Simulation summary

| compound | space group | theory | result |
|---|---|---|---|
| MoCrNi2 | P4/mmm | SevenNet-0 (machine-learned potential) | average volume per atom 12.3 Å^3/atom |
| ordered Ge0.5Si0.5O2 | I-4m2 | DFT (PBEsol) | effective mass of electrons 0.38 m_0 |